Simulation summary

compound & space group & case & theory & remark & result \\
\hline
gas-phase reaction Zr(NiPr2)(OMe)3 → ZrH(OMe)3 + iPrN=CMe2 & - & - & transition-state theory on ωB97M-V//PBE0-D3(BJ) & not checked against measurements; the saddle lies below the separated products & log10 of the high-pressure rate constant in s⁻¹ (200 °C) -4.8; log10 of the high-pressure rate constant in s⁻¹ (300 °C) -1.8; log10 of the high-pressure rate constant in s⁻¹ (400 °C) 0.4 \\
non-crystalline HfO$_{2}$ & - & one Kr atom & r²SCAN on r²SCAN+rVV10 geometries & not checked against measurements; a learned potential made the glass; in some cells the gas only turns or shifts at the saddle, or the barrier is only a lower bound for its path, or a lower path may be missing, or one of the path's saddles is unconfirmed, so the barrier may be too low & barrier to permeation (highest point of the easiest path through the glass, relative to the free gas, median over 5 cells) 6.86 eV; barrier to diffusion (highest point of the easiest path through the glass, relative to the lowest site, median over 5 cells) 4.06 eV \\
monoclinic (P21/c) Hf0.5Zr0.5O2 with Sr on 9.38% of the cation sites and compensating vacancies on 4.69% of the O sites & - & stress-free, one quasi-random Zr15Hf14Sr3O61 cell & DFT (LDA) & - & mean static permittivity (at fixed strain) 19.1; lowest principal static permittivity (at fixed strain) 16.6; middle principal static permittivity (at fixed strain) 19.8; highest principal static permittivity (at fixed strain) 21.1 \\
HfZrO4 & Pc & N on O's site next to a vacancy of O, polar orthorhombic phase, Hf and Zr in alternate (001) planes, charge +3, on the O site with 2 Hf at 2.04 to 2.14 Å and 1 Zr at 2.17 Å and the O site with 2 Zr at 2.03 to 2.16 Å and 1 Hf at 2.13 Å, atom: Hf with 5 O at 2.05 to 2.10 Å and 1 N at 2.17 Å, 2.2 Å from the defect & DFT-r2SCAN & - & Bader charge of Hf (ground state) 2.58 e; change in the Bader charge of Hf (from the perfect crystal) -0.08 e \\
ring-opening step cyclo[CCCHCH(O)CHCH]* -> CCHCH(O)CHCHC* on the Ru(10$\bar{1}$5) surface & - & - & harmonic transition-state theory on RPBE//rev-vdW-DF2 & - & log10 of the forward rate constant in s⁻¹ (200 °C) 4.7; log10 of the forward rate constant in s⁻¹ (300 °C) 6.2; log10 of the forward rate constant in s⁻¹ (400 °C) 7.3; log10 of the backward rate constant in s⁻¹ (300 °C) 4.9 \\
loss of one Cl atom from adsorbed SiHCl$_{3}$ to the surface, forming SiHCl$_{2}$* and Cl*, on Si-terminated TiSi$_{2}$ (C54) (111) & - & - & rev-vdW-DF2 & this method missed its lab check; an adsorbed state has a lower form, perhaps behind a barrier; a pose with a barely broken bond is lower; a lower path, on which other bonds change too, may exist & activation barrier from the adsorbed reactant 0.61 eV \\
polar orthorhombic (Pca21) HfO2 with Si on 6.25% of the cation sites & - & stress-free, one quasi-random Hf30Si2O64 cell, uniform polarization reversal with the polar and spacer layers swapping roles & HSE06 on r²SCAN+rVV10 geometries & - & calculated band gap (at the transition state) 6.46 eV \\
CCHCCHCO(ads) on Ni(111) & - & - & r²SCAN+rVV10//rev-vdW-DF2 & the same calculation in rev-vdW-DF2 missed its lab check & formation energy (against CH4(g), H2O(g) and H2(g)) 7.02 eV \\
low-density a-InGaZnO$_{4}$ model with ρ = 5.53 g·cm⁻³ & - & O atom (bonded to 2 Ga and 1 Zn; 2.72 Å from the defect) at an O vacancy (charge 0; the missing O was bonded to 1 In, 2 Ga and 1 Zn; nearest metals Ga at 1.7 Å, Zn at 1.8 Å, In at 2.4 Å, Ga at 2.5 Å and Ga at 3.4 Å) & DFT-r2SCAN & not checked against measurements; a learned potential made the glass; with the core hole its sign may differ & initial-state O 1s binding-energy shift (relative to its element's mean in the defect-free film) 0.15 eV; initial-state O 1s binding-energy shift (relative to the same atom without the defect) 0.15 eV \\
an O vacancy in amorphous Ga-Zn oxide (Ga:Zn = 1:2) & - & mean over samples & HISS + transition-state theory with r²SCAN prefactors & a learned potential made the glass; not checked against measurements & log10 of the defect's diffusivity in cm²/s (charge +2, at 100 °C) -22.6; log10 of the defect's diffusivity in cm²/s (charge +2, at 200 °C) -18.1; log10 of the defect's diffusivity in cm²/s (charge +2, at 300 °C) -15.1; log10 of the defect's diffusivity in cm²/s (charge +2, at 400 °C) -13.0 \\
perovskite-type SrTiO$_{3}$ in which lanthanum replaces 1 of the strontium atoms and aluminum replaces 1 of the titanium atoms in 4 formula units & - & most energetically favorable configuration examined, (110) film epitaxially constrained to the SrRuO$_{3}$ lattice, symmetry P1 & r²SCAN+rVV10 & not checked against measurements; for one orientation of the dopants; its symmetry isn't settled & strain energy relative to the stress-free cell 15.3 meV per formula unit; mean in-plane stress (positive if tensile) 3.8 GPa; imposed biaxial strain (positive if tensile) 1.15 % \\
wurtzite Al$_{0.67}$Sc$_{0.33}$N alloyed with Ga at 8.33% of the cation sites & - & (0001)-oriented film at +3% biaxial strain, single Al$_{28}$Sc$_{16}$Ga$_{4}$N$_{48}$ special quasirandom structure & DFT-r2SCAN & the same calculation in r2SCAN+rVV10 missed its lab check & electromechanical coupling kt² 35.9 % \\
Mg–Zr pair (neutral atoms, isolated) & - & lowest-energy electronic state found & scalar-relativistic r²SCAN & - & highest occupied orbital energy (1.1 Å apart) -3.90 eV; highest occupied orbital energy (1.2 Å apart) -3.64 eV; highest occupied orbital energy (1.3 Å apart) -3.36 eV; highest occupied orbital energy (1.4 Å apart) -3.20 eV; highest occupied orbital energy (1.5 Å apart) -3.09 eV; highest occupied orbital energy (1.6 Å apart) -3.58 eV \\
zinc-blende Ge$_{0.5}$Si$_{0.5}$ & - & $\mathrm{Nb_{Ge}}$, ordered structure, charge state +1, off-center Nb, free-carrier scattering neglected & PBEsol (partly with r²SCAN force constants) + T-matrix and Boltzmann transport & the same calculation in r2SCAN missed its lab check on dopants that give free carriers; from a small supercell, whose images affect the defect strongly; the real, disordered material conducts heat much less well & threshold defect concentration (lowering the lattice thermal conductivity at 300 K by 10%) 3.7e+18 cm⁻³; threshold defect concentration (lowering the lattice thermal conductivity at 300 K by 50%) 5.1e+19 cm⁻³ \\
cubic NiAl & Pm$\bar{3}$m & substrate-free layer, 1.21 nm thick, parallel to the (110) plane, slab of 6 atomic layers, ordered O adlayer (8.6 atoms/nm²) on the top surface & RPBE on rescaled r²SCAN geometries & - & density of states at the Fermi level (per atom of the conductor) 0.388 states/(eV atom) \\
wurtzite Al$_{0.67}$Sc$_{0.33}$N co-doped with Mg (8.33% of cation sites) and Ti (8.33% of cation sites) & - & 0 GPa, Al$_{24}$Sc$_{16}$Ti$_{4}$Mg$_{4}$N$_{48}$ quasirandom supercell, single configuration & r²SCAN+rVV10 & - & effective coordination number of Mg 3.9; mean bond length of Mg 2.075 Å; effective coordination number of N 3.7; mean bond length of N 1.962 Å \\
gas-phase abstraction Rh(cod)Cp + H → Rh(cyclo[CH2CH2CHCHCH2CHCHCH])Cp + H2 & - & cod: 1,5-cyclooctadiene & transition-state theory with Eckart tunneling on r²SCAN-D4//ωB97X-D3(BJ) & not checked against measurements & log10 of the rate constant in cm³ molecule⁻¹ s⁻¹ (100 °C, high-pressure limit) -9.0; log10 of the rate constant in cm³ molecule⁻¹ s⁻¹ (200 °C, high-pressure limit) -9.2; log10 of the rate constant in cm³ molecule⁻¹ s⁻¹ (300 °C, high-pressure limit) -9.4; log10 of the rate constant in cm³ molecule⁻¹ s⁻¹ (400 °C, high-pressure limit) -9.5 \\
gaseous HfF2Cl⁺ & - & singlet, cation of: chlorodifluorohafnium & ωB97X-D3(BJ) & - & zero-point energy 0.145 eV \\
(100) facet of polar orthorhombic ZrO$_{2}$ (space group Pca21) & - & polar axis c, bare, lowest termination found & r²SCAN+rVV10 & not checked against measurements & surface energy 1.77 J/m² \\
SiH2(NEt2)2 adsorbed on α-quartz SiO2(0001) with 9.7 geminal silanols per nm² & - & coverage 0.70 per nm², intact & r²SCAN+rVV10 & this method missed its lab check & adsorption energy (negative if bound) -0.80 eV \\
fluorite-type CoSi$_{2}$ & - & - & DFT-HSE06 & not checked against measurements & ballistic conductance per area (across the (001) plane) 0.782 ×10¹⁵ S/m²; ballistic conductance per area (across the (110) plane) 0.800 ×10¹⁵ S/m²; ballistic conductance per area (across the (111) plane) 0.836 ×10¹⁵ S/m²; ballistic conductance per area (mean over all planes) 0.807 ×10¹⁵ S/m² \\
unimolecular decomposition SnH$_{2}$I$_{2}$⁻ → I + SnH$_{2}$I⁻ in vacuum & - & - & ωB97M-V//ωB97X-D3(BJ) & not checked against measurements & dissociation energy at 0 K 1.67 eV \\
face-centered cubic Rh & - & (110) surface orientation, in-plane transport direction orthogonal to [1$\bar{1}$0], no grain boundaries, purely diffuse surface scattering & r²SCAN + a Boltzmann size-effect model & - & thin-film resistivity at 295 K (5 nm thick) 8.61 μΩ cm; thin-film resistivity at 295 K (10 nm thick) 6.48 μΩ cm; thin-film resistivity at 295 K (20 nm thick) 5.42 μΩ cm \\
gas-phase reaction BiH2(NiPr2) → BiH3 + iPrN=CMe2 & - & - & r²SCAN-D4//PBE0-D3(BJ) & not checked against measurements & activation enthalpy at 298 K (one step) 210.5 kJ/mol \\
adsorbed atomic Mo on Si-terminated tetragonal-phase MoSi$_{2}$(112) precovered with 7.3 × 10¹⁴ Si atoms/cm² & - & supercell area of 1.24 nm² & optB88-vdW//rev-vdW-DF2 & the same calculation in rev-vdW-DF2 missed its lab check on clean surfaces; the search may have missed a lower arrangement of the layer & formation energy (against Mo(s)) 0.14 eV; change in adsorption energy from the clean surface (positive if weaker) -0.57 eV \\
Si dangling bond (backed by two Si and one O) with added H near the interface of HfO2/nitrided SiO2 on Si(001) & - & 0.4 Å inside the Si from interface 1, where its top (001) surface meets SiO$_{2}$ & HISS & one site in one model; a lower structure may be missing; the same calculation in HSE06 missed its lab check & passivation reaction energy (negative if exothermic) exchanging atoms with H2 molecules (Fermi level at mid-gap of Si) -1.44 eV \\
gas-phase ion-pair formation e⁻ + AuMe(CNMe) → Au(CNMe)⁺ + CH3⁻ + e⁻ & - & CNMe: methyl isocyanide & ωB97M-V//ωB97X-D3(BJ) & not checked against measurements & thermochemical threshold energy at 0 K 9.60 eV \\
the gas-phase dissociative ionization e⁻ + AuCl(C2H4) → Au(C2H4) + Cl⁺ + 2 e⁻ & - & - & PBE0-D3(BJ)//ωB97X-D3(BJ) & not checked against measurements & thermochemical threshold energy at 0 K 17.49 eV \\
zinc-blende InP & F$\bar{4}$3m & $\mathrm{Sb_{In}}$, defect charge +2, carrier-phonon scattering not included & HSE06 (partly with r²SCAN force constants) + T-matrix and Boltzmann transport & the same calculation in r2SCAN missed its lab check on dopants that give free carriers; the defect's scattering is probably a little low & threshold defect concentration (lowering the lattice thermal conductivity at 300 K by 10%) 1.4e+19 cm⁻³; threshold defect concentration (lowering the lattice thermal conductivity at 300 K by 50%) 2.1e+20 cm⁻³ \\
removal of OH from gaseous ScI$_{2}$(OH) to leave ScI$_{2}$ & - & - & r²SCAN-D4//ωB97X-D3(BJ) & not checked against measurements & bond dissociation energy at 0 K 5.56 eV \\
gaseous TiF2⁺ & - & doublet, cation of: titanium difluoride & ωB97X-D3(BJ) & - & zero-point energy 0.113 eV \\
gas-phase reaction Cr(C6H6)(CO)3 → Cr(CO)3 + C6H6 & - & - & a collision-limit estimate on CCSD(T)//PBE0-D3(BJ) & not checked against measurements; a ground state's spin is unsure; the program warned about an electronic state & log10 of an upper bound on the high-pressure rate constant in s⁻¹ (200 °C) -18.1; log10 of an upper bound on the high-pressure rate constant in s⁻¹ (300 °C) -11.3; log10 of an upper bound on the high-pressure rate constant in s⁻¹ (400 °C) -6.4 \\